Simulation summary

- ordered FeTe₀.₅Se₀.₅ (P4mm): r²SCAN+rVV10 exfoliation energy 21.0 meV/Å², exfoliation energy 79 meV/atom, layer ionisation energy 4.74 eV, layer electron affinity 4.57 eV
- GaSc₃Te₆ (Cmc2₁), Sc self-interstitial (Scᵢ), growth conditions most conducive to defect formation: r²SCAN+rVV10 with HSE06 band edges (remark: further charges may be stable) formation energy with Fermi level in mid gap 2.29 eV
- AsCoNb(001) surface (Pnma), outermost layer Nb, subsurface As: r2SCAN outer atoms move out from slab middle (Nb) -0.18 Å
- chalcopyrite As₂MgSn (I4̄2d), As-on-Sn antisite (AsSn), growth conditions most conducive to defect formation: r²SCAN+rVV10 with HSE06 band edges formation energy with Fermi level at valence band top (charge +1) 0.45 eV, formation energy with Fermi level at valence band top (charge 0) 1.31 eV, formation energy with Fermi level at valence band top (charge -1) 2.60 eV
- Li2Mg2P3O9N (P213), C on O's site, site 12b at -0.01 0.63 0.1: r²SCAN with HSE06 band edges transition level above valence band (-1/-2) 5.27 eV, transition level below conduction band (-1/-2) 2.19 eV
- HP2-silicon(IV) sulfide (P2₁/c), substitutional B on the Si site (BSi), 4e site at (0.06, 0.14, 0.34), most favorable growth conditions for the defect: r²SCAN with HSE06 band edges (remark: further charges may be stable) formation energy with Fermi level in mid gap 0.77 eV
- Bi₂Br₇Cs(010) surface (P1̄), outermost layer Br, subsurface Br and Cs, from the bulk band edges: HSE06 electron affinity 3.6 eV
- S₂SeZr(102) surface (P2₁/m), outermost layer a half layer of S, subsurface Se, a half layer of S and Zr, from the bulk band edges: HSE06 ionization energy 5.8 eV
- anatase titanium(IV) oxide, interstitial Cu diffusion, q = +2, unpaired electrons: 1: RPA+ on HSE06's orbitals (remark: this method missed its lab check) migration barrier (in all three dimensions) 1.00 eV
- GeRhTa(100) surface (Pnma), outermost layer Ta, subsurface Rh: r2SCAN outer atoms move out from slab middle (Ta) -0.57 Å
- Ag₂CdS₂Se₂Si (C2), missing Ag atom (VAg), growth conditions most conducive to defect formation: r²SCAN with HSE06 band edges formation energy with Fermi level in mid gap 0.07 eV
- Fe₇N₂Sn(101) surface (P4/mmm), outermost layer a half layer of FeSn, subsurface Fe₂N: r2SCAN surface energy 1.5 J/m2
- BiRhS(210) surface (P2₁3), outermost layer Rh, subsurface Bi₂S₂: r2SCAN work function 4.7 eV
- Ag2InGaTe4 (I-4), (110) surface, ending in AgGaTe2 over Te, from the bulk band edges: HSE06 electron affinity 4.3 eV
- thiospinel NiRh₂S₄, neutral missing S atom (VS), S-rich growth conditions: r2SCAN unrelaxed formation energy 2.74 eV, change of net moment 0.9 μB
- Gd(NO3)(OH)2 (P21), (10-1) surface, ending in 2 O over H: r²SCAN+rVV10 surface energy 0.6 J/m2
- La₁₀O₃Si₈(112̄0) surface (P6/mmm), outermost layer 2 La, subsurface La₂O₂ and, on the other side, outermost layer Si, subsurface 2 Si: r2SCAN mean surface energy 1.17 J/m², mean tensile surface stress averaged over directions 1.5 N/m
- rutile ruthenia, dilute limit of Co doping: r2SCAN (remark: it replaces Ru) heat of solution at saturation 0.49 eV, change of volume -6.0 Å³ per solute atom
- La3InO6 (Cmc21), (010) surface, ending in 2 O over O and 3 La: r2SCAN filled surface states above valence top 0.70 eV, tensile surface stress averaged over directions -1.1 N/m
- DyP₅(010) surface (P2₁/m), outermost layer DyP, subsurface P, from the bulk band edges: r2SCAN (remark: 4f levels left out) ionization energy 4.4 eV
- InSr(131) surface (Fdd2), outermost layer Sr, subsurface In (out of SrIn₂), In, a half layer of Sr and Sr: r2SCAN work function 2.8 eV
- AsCuO₄ (C2/m): r²SCAN+rVV10 with HSE06 band edges (remark: only lower bounds) p type limit above valence band 1.07 eV, n type limit below conduction band -0.51 eV
- O₁₂ScY₇(110) surface (C2/c), outermost layer Y, subsurface Y₂O₃, from the bulk band edges: HSE06 electron affinity 0.0 eV
- ordered MgGe₀.₅Si₀.₅N₂ (Pmn2₁), substitutional C on the N site (CN), Wyckoff position 4b at (0.24, 0.81, 0.09): HSE06 (remark: further charges may be stable) transition level above valence band (0/-1) 1.71 eV, transition level below conduction band (0/-1) 2.26 eV
- Ba₄NbO₁₂Rh₃ (R3̄m), dilute limit of Co doping: r2SCAN (remark: it replaces Rh; with a chemical potential of -1.62 eV for the replaced atom) heat of solution from its element -2.60 eV
- In₆LaNi₃(010) surface (Pmmn), outermost layer Ni, subsurface a half layer of In, a half layer of In and LaNiIn₂: r2SCAN outer atoms move out from slab middle (Ni) -2.59 Å
- SrCuSn2 (Cmcm), (001) surface, ending in SrCuSn2 over SrCuSn2: r2SCAN surface energy 0.7 J/m2
- cubic indium monophosphide (F4̄3m), substitutional B on the P site (BP): r²SCAN+rVV10 with HSE06 band edges (remark: further charges may be stable) transition level above valence band (0/-1) 0.11 eV, transition level below conduction band (0/-1) 1.31 eV, transition level above valence band (-1/-2) 0.77 eV, transition level below conduction band (-1/-2) 0.65 eV
- bixbyite In2O3 (Ia-3), Zn on In's site next to a vacancy of In: PBE0 (remark: the host may rearrange around Zn_In–v_In(0); the host may rearrange around v_In(+1)) binding energy (positive if they attract) (Zn_In(-1) + v_In(+1) → Zn_In–v_In(0)) 1.34 eV
- C₇V₈ (P4₃32), dilute limit of Bi doping: r2SCAN (remark: it replaces V) heat of solution at saturation 7.71 eV, change of volume 11.4 Å³ per solute atom
- CsAgO (I4/mmm), Sr on Ag's site, in the growth that favours it most: r²SCAN+rVV10 with HSE06 band edges formation energy with Fermi level in mid gap 2.52 eV
- Ag2GeTeS2 (Imm2), V on Ge's site, in the growth that favours it most: r²SCAN+rVV10 with HSE06 band edges formation energy with Fermi level in mid gap 1.17 eV